Simulation summary

GGA-PBEsol run on Pt2NiCuAl6 (space group P3m1, #156) finished: DOS within ~0.2 eV of EF = 0.198 states/eV per atom